When tetragonal Ag2BeGeTe4 in I-4 is calculated with DFT (r2SCAN), the bulk modulus K is 48 GPa. When monoclinic Cu2Ga2SeS3 in C2 is calculated with DFT (r2SCAN), the bulk modulus K is 81 GPa. We ran DFT (r2SCAN) on CsPt9AgGeSb2 in Amm2 and found that its bulk modulus K is 79 GPa. When Ga3GeO6 in Cm is calculated with DFT (r2SCAN), the bulk modulus K is 163 GPa. We ran r2SCAN+U+rVV10 on spinel nickel germanate and found that its bulk modulus K is 213 GPa. Measurements on it find a bulk modulus of 203 GPa. We ran DFT (r2SCAN) on tetragonal Lu2IrB2 in P4/mbm and found that its bulk modulus K is 164 GPa. When orthorhombic Sr2Ca3Si5 in Cmcm is calculated with DFT (r2SCAN), the bulk modulus K is 52 GPa. We ran r2SCAN+rVV10 on monoclinic CdAl3SiN5 in P21 and found that its bulk modulus K is 205 GPa. We ran DFT (r2SCAN) on orthorhombic Pa2Fe3Co in Pmna and found that its bulk modulus K is 133 GPa. We ran DFT (r2SCAN) on Ag3Au2In in R32 and found that its bulk modulus K is 112 GPa. We ran DFT (r2SCAN) on Pb4MgSeS4 in I4/m and found that its bulk modulus K is 50 GPa. When trigonal TlSc2PS2 in P-3m1 is calculated with DFT (r2SCAN), the bulk modulus K is 67 GPa. When SrLaZnTl in P-1 is calculated with DFT (r2SCAN), the bulk modulus K is 30 GPa. When Ta5CN4 in P-6m2 is calculated with DFT (r2SCAN), the bulk modulus K is 346 GPa. When InGa3As4 in I-42m is calculated with DFT (r2SCAN), the bulk modulus K is 68 GPa. When tetragonal MgVSiO4 in P4122 is calculated with r2SCAN+U, the bulk modulus K is 196 GPa.